Calculated properties

| crystal | case | theory | remark | result |
|---|---|---|---|---|
| cubic rocksalt (B1) AlN with calcium and germanium substituting 12.5% and 12.5% of the cations, respectively | zero stress, one Al36Ca6Ge6N48 special quasirandom structure (SQS) | r²SCAN+rVV10 | - | volume/cation 18.13 Å^3 |
| antipolar orthorhombic (Pbca) Hf0.5Zr0.5O2 with La on 6.25% of the cation sites and compensating vacancies on 1.56% of the O sites | clamped to the polar phase's (111) plane at -2% biaxial strain, in its own lowest orientation, one quasi-random Hf15Zr15La2O63 cell | r²SCAN+rVV10 | - | volume/cation 33.15 Å^3; in-plane film stress, averaged over the two in-plane directions (tensile > 0) -8.2 GPa |
| tetragonal (P42/nmc) HfO2 with La on 3.12% of the cation sites and Nb on 3.12% of the cation sites | stress-free, one quasi-random Hf30LaNbO64 cell | r²SCAN+rVV10 | the tetragonal cell is distorted, and is tetragonal only on average | volume/cation 33.66 Å^3 |
| titanium-doped wurtzite Al0.75Sc0.25N (12.5% of the cation sites) with 4.17% compensating cation vacancies | zero stress, one Al28Sc12Ti6N48 special quasirandom structure (SQS) | r²SCAN+rVV10 | - | volume/cation 22.51 Å^3; axial ratio c/a 1.448; average internal parameter u 0.4191 |
| (Zn, Si)-codoped w-AlN with Zn on 8.33% and Si on 8.33% of cation sites | Al40Zn4Si4N48 SQS (one configuration), (0001) film strained biaxially by +1%, homogeneous +P to -P or reverse switching through the layered hexagonal structure | r²SCAN+rVV10 | - | V/N_cation at the transition state 18.70 Å^3; c/a ratio at the transition state 1.406; calculated band gap E_g (at the transition state) 3.73 eV |
| polar orthorhombic (Pca21) Hf0.5Zr0.5O2 with Al on 6.25% of the cation sites and compensating vacancies on 1.56% of the O sites | (001) film at +2% biaxial strain, one quasi-random Hf15Zr15Al2O63 cell, lowest unconstrained path found for polarization reversal in 32 formula units | r²SCAN+rVV10 | - | V/N_cation at the transition state 34.33 Å^3; calculated band gap E_g (at the transition state) 3.91 eV |
| polar orthorhombic (Pca21) ZrO2 with Y on 6.25% of the cation sites and compensating vacancies on 1.56% of the O sites | (001) film, +3% biaxial strain, one Zr30Y2O63 SQS, lowest-barrier unconstrained switching path found, 32 f.u. | r²SCAN+rVV10 | - | V/N_cation at the transition state 35.86 Å^3; calculated band gap E_g (at the transition state) 3.87 eV |
| wurtzite AlN with Zn on 8.33% of the cation sites and O on 8.33% of the anion sites | stress-free, one quasi-random Al44Zn4N44O4 cell | r²SCAN+rVV10 | - | volume/cation 20.94 Å^3; axial ratio c/a 1.604; average internal parameter u 0.3808 |
| titanium-doped o-HfO2 (Pbcn), dopant content 12.5% of cation sites | zero stress, one Hf28Ti4O64 special quasirandom structure (SQS) | r²SCAN+rVV10 | - | volume/cation 35.62 Å^3 |
| polar orthorhombic (Pca21) HfO2 with Zr on 50% of the cation sites | stress-free, one quasi-random Hf16Zr16O64 cell, uniform polarization reversal with oxygen crossing the cation planes, through Pbcm | r²SCAN+rVV10 | - | V/N_cation at the transition state 32.65 Å^3; calculated band gap E_g (at the transition state) 4.66 eV |
| C-substituted Pbca HfO2 (antipolar orthorhombic), C/(all cations) = 6.25% | zero stress, one Hf30C2O64 special quasirandom structure (SQS) | r²SCAN+rVV10 | - | volume/cation 32.96 Å^3 |
| polar orthorhombic (Pca21) Hf0.5Zr0.5O2 with Cd on 6.25% of the cation sites and compensating vacancies on 3.12% of the O sites | fully relaxed at zero stress, one Hf15Zr15Cd2O62 special quasirandom structure, uniform switching path that exchanges the polar and spacer layers | r²SCAN+rVV10 | - | V/N_cation at the transition state 33.83 Å^3; calculated band gap E_g (at the transition state) 3.80 eV |